{"formula": "cubic Ba2SrTeO6", "sg": "#225", "xc": "HSE06", "calculated minimum direct band gap [eV]": 5.31, "calculated SOC-corrected band gap [eV]": 5.31}